Compound; Space group; System; Functional; Remark; Result
rhombohedral MoAl₆O₁₂; R3̄; [112̄0], [11̄00] shear strain component = +2.25%; DFT-PBEsol; doubtful: the result may have an error that comes from the set-up or the analysis; average electron effective mass 4.38 m₀
ordered Hf₀.₇₅Ti₀.₂₅S₀.₂₅Se₁.₇₅; -; two-dimensional structure, isotropic in-plane strain of +4%; LAK; -; IP 6.1 eV
orthorhombic PdCo₃; Imm2; spins antiparallel between neighbouring (100) planes; LAK; -; magnetization M 0.0 μ_B/atom
TiGeSiO6; P2; -2.4% uniaxial strain along [001]; DFT-r2SCAN; -; "hole effective mass mh* harmonically averaged over directions 2.405 m₀; strain energy per atom 2.362 meV/atom; applied uniaxial stress (σ > 0 for tension) -1.802 GPa"
ZrTi3MoN5; R3m; -2.4% biaxial strain in the (0001) plane, other dimensions held; PET-OMat-S (machine-learned potential); -; "strain energy per atom 23.04 meV/atom; mean in-plane stress (negative in compression) -15.96 GPa"
triclinic MnBaP₂O₇; P1̄; -; PBE+U; -; magnetization M 0.0 μ_B/atom
monoclinic TiSi₃O₈; C2/m; in the GeSi₃O₈ lattice; vdW-DF-C09; -; average electron effective mass 2.22 m₀
PbSnO2; P4mm; +1.5% uniaxial strain along [110]; rev-vdW-DF2; -; average lateral strain -0.432 %
tetragonal ordered Si₀.₅Ge₀.₅; I4̄m2; -; DFT-PBEsol; -; "a-axis lattice constant 4.930 Å; c 2.734 Å; ρ 5.033 g/cm^3; mean nearest-neighbour distance 2.558 Å; minimum Si–neighbor distance d_min 2.558 Å"
tetragonal CdCa₆Sr; P4/mmm; -; DFT-PBEsol; -; "ρ 2.454 g/cm^3; mean nearest-neighbour distance 3.563 Å; a-axis lattice constant 5.630 Å; c 9.404 Å; average nearest-neighbor distance at the 12-coordinate Cd site 3.626 Å"
ScInSe3; I-4m2; -3% biaxial strain in the (001) plane; DFT-PBEsol; -; "strain energy per atom 17.64 meV/atom; mean in-plane stress (negative in compression) -3.922 GPa"
hexagonal MoCr₄N₅; P6̄m2; -; DFT-PBEsol; -; DOS near EF (about ±0.2 eV) 0.682 states/eV per atom
orthorhombic ordered W₀.₇₅Mo₀.₂₅Se₂; Pmm2; +3% isotropic strain within the (010) plane; GFN1-xTB (tight binding); -; "hole effective mass mh* harmonically averaged over directions 0.617 m₀; strain energy per atom 19.40 meV/atom; mean in-plane stress (negative in compression) 5.166 GPa"
rhombohedral ordered ZnS₀.₄Se₀.₄Te₀.₂; R3m; -; DFT-PBE; doubtful: the gap is so narrow that the bands may be inverted; average electron effective mass 0.10 m₀
hexagonal SbBN₂; P6̄m2; -; PW91; -; calculated band gap 0.0 eV
trigonal Cd₂AsCl; P3m1; -1.2% isotropic strain within the (0001) plane; DFT-PBE; -; "strain energy per atom 2.542 meV/atom; mean in-plane stress (negative in compression) -0.959 GPa"
VMnAl2B2; Amm2; +2% biaxial strain in the (001) plane; DFT-r2SCAN; -; calculated band gap 0.0 eV
Li3Mg3Ag2; Amm2; +2% biaxial strain in the (001) plane; DFT-PBEsol; -; calculated band gap 0.0 eV
trigonal TiMoS₃Te; P3m1; -; DFT (LDA); doubtful: it includes the strain energy of another functional's geometry; formation energy -1.0 eV/atom
trigonal Hg₃Cd₃S₅Te; P3m1; -; DFT-PBEsol; -; volume 27 Å3/atom
BaCaZr2O6; Pmm2; -; DFT-PBEsol; -; average electron effective mass 0.65 m₀
NaTl-type lithium aluminide; -; -; DFT-r2SCAN; -; DOS near EF (about ±0.2 eV) 0.130 states/eV per atom
B2 FeCo; Pm3̄m; -; EAM (force field); doubtful: the cells may differ in a second way, such as a distortion that only some of them made, so their differences needn't come from the stated change; ΔE vs. R3̄m order -30.49 meV/atom
rock-salt hafnium nitride; -; -; DFT (LDA); -; "D(EF) 0.298 states/eV per atom; mean carrier speed at the Fermi energy 11.22 10⁵ m/s"